Simulation summary

formula  system  functional  remark  nuclear quadrupole coupling constant C_Q of ¹⁷O [MHz]
reduced-density amorphous InGaZnO4 (ρ = 5.24 g cm⁻³)  O atom (bonded to 2 In and 1 Zn; 3.68 Å from the defect) at an O vacancy holding two H (charge 0; as two H on metals; the missing O was bonded to 2 Ga and 2 Zn; nearest metals Ga at 1.8 Å, Zn at 2.1 Å, Ga at 2.7 Å, Zn at 2.7 Å and Zn at 3.6 Å)  HSE06 on r2SCAN geometries  such values missed their lab check; a learned potential made the glass; includes a lasting rearrangement of the glass  3.77